First-principles data

compound & space group & case & functional & remark & result & experiment \\
\hline
Sn10Ca3Sr3 & C2, No. 5 & - & SevenNet-0 (machine-learned potential) & - & bulk modulus 29 GPa & - \\
Ca3Rh & Pnma & (100) surface, 7.6 Å film & DFT (LDA) & - & work function 1.60 eV & - \\
Rh2O3(II)-type Al2O3 & - & As-on-O substitution (As_O) (site 1 of 2), on 1 of 24 sublattice sites & DFT-PBEsol & - & computed widest gap near the Fermi level 1.833 eV; computed gap between filled and empty levels 0.424 eV & undoped Al2O3 (phase not stated): band gap 9.1 eV (single crystal, from linear temperature dependence to 0 K, VUV reflectance) \\
RhRu5(100) surface & C2/m, No. 12 & 9.4 Å thick & DFT-PBEsol & - & surface energy 3.40 J/m2 & - \\
Pt2GeSi & Pmc21, No. 26 & neutral vacant Si site (Va_Si) (site 1 of 2), 32-atom supercell, referenced to the pure elements & DFT-PBEsol & - & formation energy 1.43 eV & - \\
Sn2SiGe3 & P1 & Bi substituting for Ge (site 3 of 6), 1 in 12 & TM & doubtful: it includes the strain energy of another functional's geometry & substitution energy 1.05 eV & - \\
AlInTe3(100) surface & P21/c, No. 14 & 12.4 Å thick & HSE03 & - & ionization potential 5.85 eV & - \\
AuCu8 & - & (101) film, about 10 Å thick ({311} on the underlying cubic axes), with Pd for the outermost Cu & DFT-HSE06 & - & computed band gap 0.00 eV & - \\
MoTi4Si3 & Cmmm, No. 65 & neutral Ti-on-Mo antisite defect (Ti_Mo), 32-atom supercell, referenced to the pure elements & DFT-HSE06 & doubtful: it includes the strain energy of another functional's geometry & formation energy 0.00 eV & - \\
AlGa2As3(10-10) surface & P31m, No. 157 & 18.0 Å thick & DFT-HSE06 & - & mean distance to the nearest neighbour 2.443 Å; distance between the film's outermost nuclei 16.44 Å; shortest distance between two atoms 2.403 Å & - \\
Ga2Al2S2Te3Se & P1 & - & DFT-r2SCAN & - & volume 28.1 Å³/atom & - \\
Hf15PdN16 & Fmm2 & - & DFT-r2SCAN & - & density of states within about 0.4 eV of the Fermi level 0.280 states/eV per atom & - \\